amorphous In-Zn-O with In:Zn = 2:1, In atom (bonded to 6 O; 3.15 Å from the defect) at an O vacancy (charge +2; the missing O was bonded to 2 In and 2 Zn; nearest metals Zn at 2.1 Å, In at 2.4 Å, Zn at 2.5 Å, In at 2.7 Å and In at 3.2 Å)
functional: HSE06 on r²SCAN geometries
remark: such values missed their lab check, which had only other elements; a learned potential made the glass
quadrupole coupling constant C_Q of ¹¹⁵In: -220 MHz